Ti5Ge3 (titanium germanide) (P63/mcm, no. 193), Li_Ge center, with 16.7% lithium by r2SCAN → N(E) within ~0.4 eV of EF 0.814 states/eV per atom
Mg-In compound MgIn2 (C2/c, no. 15) by PBEsol → N(E) within ~0.4 eV of EF 0.397 states/eV per atom, G_Hill 15.37 GPa, Young's modulus (Voigt–Reuss–Hill average) 41.42 GPa, VRH Poisson's ratio 0.347, longitudinal acoustic velocity (polycrystalline average) 3.315 km/s, polycrystalline shear wave velocity 1.603 km/s
Rh-Ni compound RhNi (I41/amd, no. 141), H_i (q = 0) center, 36 atoms/cell by BEEF-vdW → N(E) within ~0.4 eV of EF 1.626 states/eV per atom
Ni2Ge (dinickel germanide) (P63/mmc, no. 194), Mn_Ni center (11-fold site), 1 out of 24 by HSEsol → N(E) within ~0.4 eV of EF 0.366 states/eV per atom, spin polarization around the Fermi energy 1.39 %, M_tot per cell 4.071 μB, maximum local spin moment 3.854 μB
MnFeGe (manganese iron germanide) (Pmmn, no. 59), Os_Fe center, 1 out of 8 by PBEsol → N(E) within ~0.4 eV of EF 0.656 states/eV per atom, spin polarization around the Fermi energy -28.72 %, M_tot per cell 36.95 μB, maximum local spin moment 2.818 μB
Ti2CAs (R-3m) by rMS-RPBEl → N(E) within ~0.4 eV of EF 0.558 states/eV per atom
W-Co-Ni compound WCo3Ni4 (I4/mmm, no. 139) by r²SCAN+rVV10 → N(E) within ~0.4 eV of EF 0.795 states/eV per atom, spin polarization around the Fermi energy -42.80 %, maximum local spin moment 2.080 μB
Ba-Sr-Ca compound Ba2Sr2Ca3 (R-3m, no. 166), Ca_Ba (q = 0) center, 28 atoms/cell by HISS → N(E) within ~0.4 eV of EF 1.187 states/eV per atom
La-Co-Zn compound LaCo2Zn5 (Immm, no. 71) by LDA → N(E) within ~0.4 eV of EF 0.654 states/eV per atom
Fe-Co-Ga compound FeCo2Ga (Fm-3m, no. 225), Rh_Fe center, 1 out of 8 by optPBE-vdW → N(E) within ~0.4 eV of EF 0.556 states/eV per atom, spin polarization around the Fermi energy -15.02 %, M_tot per cell 37.03 μB, maximum local spin moment 2.689 μB
Ti-Co-Al compound Ti6Co7Al16 (Fm-3m, no. 225), Mo_Ti center, 1 out of 6 by r2SCAN → N(E) within ~0.4 eV of EF 0.589 states/eV per atom
Ta2Se3 (tantalum selenide) (P21/m, no. 11) by PBEsol → N(E) within ~0.4 eV of EF 0.379 states/eV per atom
Y-Ir-Bi compound YIrBi (P31m, no. 157), Vac_Bi (q = 0) center, 27 atoms/cell by r²SCAN+D3(BJ) → N(E) within ~0.4 eV of EF 0.432 states/eV per atom
Hf-Cu-Ga compound Hf4CuGa (P4/mcc, no. 124), Vac_Hf (q = 0) center, 24 atoms/cell by HSE06 → N(E) within ~0.4 eV of EF 0.711 states/eV per atom
Ba-Mg-Ag compound BaMg6Ag4 (P-6m2, no. 187), Ca_Mg center (11-fold site), 1 out of 18 by PBEsol → N(E) within ~0.4 eV of EF 0.536 states/eV per atom
Ti6In2N (P4/mmm) by r²SCAN+SOC → N(E) within ~0.4 eV of EF 1.078 states/eV per atom
Pt-In compound PtIn2 (Fm-3m, no. 225) by r²SCAN+rVV10 → N(E) within ~0.4 eV of EF 0.362 states/eV per atom
TaMo3Se8 (tantalum molybdenum selenide) (P-6m2, no. 187), Br_Se center (site 4 of 4), 1 out of 24 by rev-vdW-DF2 → N(E) within ~0.4 eV of EF 0.378 states/eV per atom
Ti5Si3O (P63/mcm), neutral Si vacancy, 36-atom cell by OFR2 → N(E) within ~0.4 eV of EF 0.609 states/eV per atom
A15 Ti3Ir (Pm-3n), Ta substituting for Ti, 1 in 24 by r²SCAN+rVV10 → N(E) within ~0.4 eV of EF 1.177 states/eV per atom
Mn2Ge (manganese germanide) (I4/mmm, no. 139), Fe_Mn center (12-fold site), with 25% iron by HSE06 → N(E) within ~0.4 eV of EF 0.300 states/eV per atom, spin polarization around the Fermi energy 0.88 %, M_tot per cell 14.82 μB, maximum local spin moment 4.338 μB
Sc-Hf-Zn compound Sc2HfZn6 (P6/mmm, no. 191), Hf_Sc (q = 0) center, 27 atoms/cell by vdW-DF3-opt2 → N(E) within ~0.4 eV of EF 0.674 states/eV per atom
Sc-Pt-Zn compound ScPt2Zn3 (P6/mmm, no. 191), Ti_Sc center, 1 out of 6 by r2SCAN → N(E) within ~0.4 eV of EF 0.453 states/eV per atom, spin polarization around the Fermi energy -3.32 %, maximum local spin moment 0.803 μB
Au2CuIn2Sn (R3m), neutral O interstitial, 24-atom cell by HISS → N(E) within ~0.4 eV of EF 0.284 states/eV per atom